Computed values

Compound & Symmetry & System & Method & Result & lab value \\
\hline
Fe₁₄CoNi & I4/mmm & - & PBEsol & average volume per atom 11.0 Å^3/atom & - \\
ZrInAl2 & P4/mmm & - & HSEsol+SOC & average volume per atom 18.3 Å^3/atom & - \\
AlB2-type BaGa₂ & - & - & MACE-MPA-0 (machine-learned potential) & elastic stiffness constant C44 18.57 GPa; ν_VRH 0.212; longitudinal sound velocity vl (polycrystalline) 3.421 km/s; vt (polycrystal) 2.068 km/s; elastic Debye temperature θD 221.0 K & - \\
GeSe₂ & I4̄2d & (001) plane strained biaxially by +1.6% & r²SCAN & calculated VBM–CBM gap 2.03 eV & unstrained GeSe2 (amorphous, glass): optical gap = 2.24 eV (approximate) \\